DFT results

According to r2SCAN meta-GGA, C₂HoNi [Amm2, orthorhombic] has an α_V/3 at room temperature of 7.8 10⁻⁶/K, a mean α_L (300–1000 K) of 8.9 10⁻⁶/K, a full-QHA average linear expansion coefficient α at room temperature of 8.0 10⁻⁶/K, an average Gruneisen parameter at room temperature of 1.40, a thermal pressure coefficient at room temperature of 3.7 MPa/K and a relative volume increase due to zero-point motion of 0.64 % of volume.
According to r2SCAN meta-GGA, wurtzite-derived N₃PZn₂ has an elastic stiffness C44 of 107 GPa, an elastic stiffness C55 of 91.3 GPa and an elastic stiffness C66 of 95.3 GPa.
According to HSE06 + SOC, electron transport in BaY₂O₄ (barium yttrium oxide) [Cmcm, orthorhombic] has a Seebeck coefficient (1e+18 cm⁻³ doping, 600 K) of -527 μV/K, a Seebeck coefficient (1e+19 cm⁻³ doping, 600 K) of -330 μV/K and a Seebeck coefficient (1e+20 cm⁻³ doping, 600 K) of -149 μV/K.
At the r²SCAN + SOC level, BaMgSb₂Sn [Cmc2₁, orthorhombic] (remark: The undoped crystal's own electrons and holes change the coefficient by 10 μV/K or more up to 10²¹ per cm³ at 300 K, up to 10²¹ at 600 K and up to 10²¹ at 900 K, and the second set's often at heavier doping and lower temperature too. Those values, of which some even have their sign reversed, hang on the overlap, and on giving electrons and holes the same relaxation time. r2SCAN can close a real gap. HSE06 gives these bands no gap) shows an undoped Seebeck coefficient at room temperature in the density-of-states scattering model of -11 μV/K, an undoped Seebeck coefficient at 600 K in the density-of-states scattering model of -24 μV/K and an undoped Seebeck coefficient at 900 K in the density-of-states scattering model of -33 μV/K.